HSE06-D3(BJ)//r2SCAN+rVV10 predicts that the reaction Ga(C2H5)3(g) → Ga(C2H5)2* + C2H5* (dissociative adsorption) at two bonded surface atoms (bare Si and bare Si) on Si(110) with H termination away from the reaction site (1.25 nm² cell) (remark: not checked against measurements) has a reactant adsorption energy (negative if bound) of -1.11 eV and a reaction energy relative to the separated reactants of -3.27 eV.
rev-vdW-DF2//r2SCAN+rVV10 predicts that the reaction O-H* + SiMe3(NC4H8) → O-SiMe3* + pyrrolidine (first ligand exchange) on amorphous SiO2 surface with an OH density of 4.1 nm⁻² (1.45 nm² cell) (remark: not checked against measurements; one patch of a glass that a learned potential made) has a reactant adsorption energy (negative if bound) of -1.16 eV, an energy change on going from the separated reactants to the separated products of -0.89 eV, a reaction energy to the adsorbed product state, referenced to the separated reactants, before desorption of -1.80 eV and an energy cost of desorbing the gaseous product from the surface of 0.91 eV.
r2SCAN+rVV10 gives the reaction N-ZrCl3* + NH3 → N-ZrCl2(NH2)* + HCl (co-reactant's ligand exchange; following N-H* + ZrCl4 → N-ZrCl3* + HCl; the grafted Zr is bonded to one N and three NH2 of the surface) on β-Si3N4(0001) bearing 6.0 NH2 groups and 6.0 NH groups per nm² (1.50 nm² cell) (remark: not checked against measurements) a reactant adsorption energy (negative if bound) of -0.50 eV, an energy change on going from the separated reactants to the separated products of 1.34 eV, an energy of the separated products relative to the separated reactants, at the best site found of 1.27 eV, a reaction energy to the adsorbed product state, referenced to the separated reactants, before desorption of 0.84 eV and an energy cost of desorbing the gaseous product from the surface of 0.51 eV.
RPBE//r2SCAN+rVV10 gives the ligand transfer F* + Ga(CH3)3 → CH3* + GaF(CH3)2, which hands CH3 to a top Zn atom (originally bonded to 4 F and 1 O) on fluorinated (10-10)-oriented wurtzite ZnO, fluorine areal density 11.9×10¹⁴ cm⁻² (1.34 nm² cell) (remark: not checked against measurements; the surface is metastable, as it has a lower form) a reactant adsorption energy before reaction (negative means binding) of 0.41 eV, an energy change of reaction, separated reactants to products after desorption of 0.34 eV, a reaction energy to the adsorbed products, referenced to the separated reactants, excluding desorption of 0.18 eV, a desorption energy of the gaseous reaction product of 0.16 eV and a net reaction energy including product desorption, relative to the separated reactants, for the lowest-energy surface form found of -0.10 eV.
HSE06-D3(BJ)//r2SCAN+rVV10 gives the reaction Ga(C2H5)3(g) + H* → Ga(C2H5)2* + C2H6(g) (exchange with a surface group; the molecule's C atom bonds to the surface group's H atom, and the rest of the molecule stays on the surface) at a surface N atom on H-covered (000-1) surface of AlN (H on three top atoms in four, 1.00 nm² cell) (remark: not checked against measurements) a reactant adsorption energy (negative if bound) of -2.04 eV, an energy change on going from the separated reactants to the separated products of -1.35 eV, a reaction energy to the adsorbed product state, referenced to the separated reactants, before desorption of -1.71 eV and an energy cost of desorbing the gaseous product from the surface of 0.37 eV.
HSE06-D3(BJ)//r2SCAN+rVV10 gives the etch step (*Ge)GeF3 + HF(g) → *GeH + GeF4(g) (HF breaking the last Ge-Ge back bond; once the site has reacted with 2 HF) on (100)-(2×1) Si0.5Ge0.5 with one H on each dimer atom (1.22 nm² cell) (remark: not checked against measurements; one random arrangement of the alloy) a reactant adsorption energy before reaction (negative means binding) of -0.36 eV, an energy change of reaction, separated reactants to products after desorption of 0.52 eV, a reaction energy to the adsorbed products, referenced to the separated reactants, excluding desorption of 0.18 eV and a desorption energy of the gaseous reaction product of 0.34 eV.
r2SCAN+rVV10 predicts that the reaction O-Hf(NEtMe)3* + H2O → O-Hf(NEtMe)2(OH)* + HNEtMe (co-reactant's ligand exchange; following O-H* + Hf(NEtMe)4 → O-Hf(NEtMe)3* + HNEtMe; the grafted Hf is bonded to two O of the surface) on hydroxylated HfO2 (monoclinic) (-111), 2.3 terminal + 2.3 bridging OH/nm^2 (1.31 nm² cell) (remark: not checked against measurements) has a reactant adsorption energy (negative if bound) of -1.34 eV, an energy change on going from the separated reactants to the separated products of -0.72 eV, an energy of the separated products relative to the separated reactants, at the best site found of -0.92 eV, a reaction energy to the adsorbed product state, referenced to the separated reactants, before desorption of -0.82 eV and an energy cost of desorbing the gaseous product from the surface of 0.09 eV.
RPBE//r2SCAN+rVV10 predicts that the ligand transfer O* + Hhfac → O-H* + hfac*, which hands hfac to a top Ni atom (originally bonded to 5 O) on bare (100) facet of NiO (1.38 nm² cell) (remark: not checked against measurements) has a reactant adsorption energy before reaction (negative means binding) of 0.70 eV and a reaction energy from the separated reactants to the product of 0.65 eV.